Crystal; Case; Theory; Remark; Result
gaseous Sn(vinyl)4⁻; doublet, anion of: tetravinyltin; ωB97X-D3(BJ); the ion is at best metastable; zero-point energy 4.467 eV
gaseous SiCl(NH2)2⁺; singlet, cation of: diamidochlorosilicon; ωB97X-D3(BJ); -; "zero-point energy 1.528 eV; lowest harmonic wavenumber 227 cm-1; highest harmonic wavenumber 3672 cm-1"
gaseous MeNH2; name: methylamine; ωB97X-D3(BJ); -; "zero-point energy 1.754 eV; lowest harmonic wavenumber 301 cm-1; highest harmonic wavenumber 3619 cm-1"
gaseous NSi2H6⁻; singlet, anion of: disilylaminyl radical; ωB97X-D3(BJ); -; zero-point energy 1.447 eV
gaseous Y(EtCp)2⁻; singlet, anion of: bis(ethylcyclopentadienyl)yttrium; ωB97X-D3(BJ); -; zero-point energy 7.642 eV
gaseous GeF4(PMe3); name: tetrafluoro(trimethylphosphine)germanium; ωB97X-D3(BJ); -; zero-point energy 3.407 eV
gaseous RhOCl2; name: dichlorooxorhodium; ωB97X-D3(BJ); -; zero-point energy 0.145 eV
gaseous Nb(NtBu)Cl2⁻; triplet, anion of: (tert-butylimido)dichloroniobium; ωB97X-D3(BJ); a ground state's spin is unsure; zero-point energy 3.486 eV